First-principles data

Task: estimate the an optimally tuned hybrid (PBE-based, with a spin-orbit correction) result for thortveitite-type Zn2V2O7.
Answer: calculated excess of the least direct gap over the band gap, by the optimally tuned hybrid 0.23 eV

Task: estimate the an optimally tuned hybrid (PBE-based, with a spin-orbit correction) result for scheelite-type AgTcO4 (I4_1/a).
Answer: calculated excess of the least direct gap over the band gap, by the optimally tuned hybrid 0.20 eV

Task: estimate the an optimally tuned hybrid (PBE-based, with a spin-orbit correction) result for KNa2CuO2 (I4mm).
Answer: calculated excess of the least direct gap over the band gap, by the optimally tuned hybrid 0.46 eV

Task: estimate the an optimally tuned hybrid (PBE-based) result for Nd4TiSn3O14 (R-3m) (remark: 4f levels left out).
Answer: calculated excess of the least direct gap over the band gap, by the optimally tuned hybrid 0.00 eV, tuned share of exact exchange at short range 23.5 % and spread of the Wannier function that it's tuned on 1.21 Å²

Q: What does an optimally tuned hybrid (PBE-based, with a spin-orbit correction) give for SbAsS3 (P2_1/c)?
A: The calculated excess of the least direct gap over the band gap, by the optimally tuned hybrid is 0.21 eV.

Q: What does an optimally tuned hybrid (PBE-based, with a spin-orbit correction) give for MgZnSe2 (P-4m2)?
A: The calculated excess of the least direct gap over the band gap, by the optimally tuned hybrid is 0.00 eV.

Task: estimate the an optimally tuned hybrid (PBE-based, with a spin-orbit correction) result for Sr2HfO4 (P42/ncm).
Answer: calculated excess of the least direct gap over the band gap, by the optimally tuned hybrid 0.04 eV

Q: What does an optimally tuned hybrid (PBE-based, with a spin-orbit correction) give for Sr3Ga4O9 (P-1)?
A: The calculated excess of the least direct gap over the band gap, by the optimally tuned hybrid is 0.05 eV.

Q: What does an optimally tuned hybrid (PBE-based, with a spin-orbit correction) give for MgCdSe2 (P-4m2)?
A: The calculated excess of the least direct gap over the band gap, by the optimally tuned hybrid is 0.00 eV.

Task: estimate the an optimally tuned hybrid (PBE-based, with a spin-orbit correction) result for AgAlP2Se6 (C2).
Answer: calculated excess of the least direct gap over the band gap, by the optimally tuned hybrid 0.36 eV

Task: estimate the an optimally tuned hybrid (PBE-based, with a spin-orbit correction) result for La2Be2O5 (C2/c).
Answer: calculated excess of the least direct gap over the band gap, by the optimally tuned hybrid 0.02 eV

Task: estimate the an optimally tuned hybrid (PBE-based, with a spin-orbit correction) result for BaZnOTe (Cmcm).
Answer: calculated excess of the least direct gap over the band gap, by the optimally tuned hybrid 0.10 eV

Task: estimate the an optimally tuned hybrid (PBE-based, with a spin-orbit correction) result for Ti3SnO8 (Immm).
Answer: calculated excess of the least direct gap over the band gap, by the optimally tuned hybrid 0.00 eV

Q: What does an optimally tuned hybrid (PBE-based, with a spin-orbit correction) give for ZnInAlTe4 (I-4)?
A: The calculated excess of the least direct gap over the band gap, by the optimally tuned hybrid is 0.06 eV.

Task: estimate the an optimally tuned hybrid (PBE-based, with a spin-orbit correction) result for scheelite-type CaWO4.
Answer: calculated excess of the least direct gap over the band gap, by the optimally tuned hybrid 0.00 eV

Q: What does an optimally tuned hybrid (PBE-based, with a spin-orbit correction) give for dolomite-type SrSn(BO3)2 (R-3)?
A: The calculated excess of the least direct gap over the band gap, by the optimally tuned hybrid is 0.51 eV.

Task: estimate the an optimally tuned hybrid (PBE-based, with a spin-orbit correction) result for LuYO2(O2) (Cm).
Answer: calculated excess of the least direct gap over the band gap, by the optimally tuned hybrid 0.16 eV

Q: What does an optimally tuned hybrid (PBE-based, with a spin-orbit correction) give for monoclinic SrAl2O4?
A: The calculated excess of the least direct gap over the band gap, by the optimally tuned hybrid is 0.09 eV.

Q: What does an optimally tuned hybrid (PBE-based) give for NaSi2N3 (Cmc2_1)?
A: The calculated excess of the least direct gap over the band gap, by the optimally tuned hybrid is 0.08 eV, the tuned share of exact exchange at short range is 29.4 % and the spread of the Wannier function that it's tuned on is 1.33 Å².

Task: estimate the an optimally tuned hybrid (PBE-based, with a spin-orbit correction) result for LaIn3S6 (P2_1/m).
Answer: calculated excess of the least direct gap over the band gap, by the optimally tuned hybrid 0.05 eV

Q: What does an optimally tuned hybrid (PBE-based, with a spin-orbit correction) give for rutile GeO2 (P4_2/mnm)?
A: The calculated excess of the least direct gap over the band gap, by the optimally tuned hybrid is 0.00 eV.

Q: What does an optimally tuned hybrid (PBE-based, with a spin-orbit correction) give for Ba2P2S6 (P2_1/c)?
A: The calculated excess of the least direct gap over the band gap, by the optimally tuned hybrid is 0.00 eV.

Q: What does an optimally tuned hybrid (PBE-based, with a spin-orbit correction) give for BaMg2O3 (P-3m1)?
A: The calculated excess of the least direct gap over the band gap, by the optimally tuned hybrid is 0.35 eV.

Task: estimate the an optimally tuned hybrid (PBE-based, with a spin-orbit correction) result for Mg3MoO6 (R3).
Answer: calculated excess of the least direct gap over the band gap, by the optimally tuned hybrid 0.16 eV